Computed values

Q: What does AM05 give for a Ta_Ca center in orthorhombic CaZrO₃ (Pnma) (with 12.5% tantalum)?
A: The net spin moment of the cell is 0.999 μB and the largest spin moment on one atom is 0.510 μB.

Task: estimate the r2SCAN meta-GGA result for a Bᵢ⁰ center in Pd₃Cu₁₃ (Amm2) (Pd-rich environment, 32 atoms per supercell).
Answer: formation energy 0.88 eV

Q: What does HSE06 hybrid DFT give for Al3Ga5C6 (Pm) (remark: doubtful: it includes the strain energy of another functional's geometry)?
A: The energy of mixing from Al4C3 and Ga4C3 in the R-3m structure is 10.05 meV/atom.

Q: What does HSE06 hybrid DFT give for neutral antisite vanadium on the Ta sublattice in TaVO₅ (Pmc2₁) (28-atom supercell, elemental reference states) (remark: doubtful: it includes the strain energy of another functional's geometry)?
A: The formation energy is 1.66 eV.

Q: What does DD-PBE0 give for Rb3TeF (Pm-3m)?
A: The calculated widest gap near the Fermi level is 3.957 eV and the calculated gap between filled and empty levels is 3.957 eV.

Task: estimate the HSE12 result for a (100)-oriented SnTaO₃ surface (C2) (film thickness 5.2 Å).
Answer: calculated smallest direct gap 2.135 eV

Task: estimate the r2SCAN meta-GGA result for a (112̄0)-oriented Fe surface (P6/mmm) (film thickness 5.7 Å) (remark: doubtful).
Answer: work function 4.82 eV
Experiment gives Fe (γ) a work function of 4.68 eV (polycrystal, high-temperature phase, photoelectric).

Task: estimate the r2SCAN meta-GGA result for a Vac_Ta⁰ center in TaNbSi₂P₂ (P4mm) (periodic cell with 24 atoms).
Answer: density of states within about 0.4 eV of the Fermi level 0.235 states/eV per atom